DFT results

According to PBEsol, WAlC2 (space group P3m1, no. 156) has an elastic constant C13 of 143.4 GPa, an elastic constant C33 of 275.3 GPa, an elastic constant C44 of 54.17 GPa, a Drude plasma energy (mean over directions) of 3.481 eV, a Drude plasma energy (in the basal plane) of 3.362 eV and a Drude plasma energy (along c) of 3.708 eV.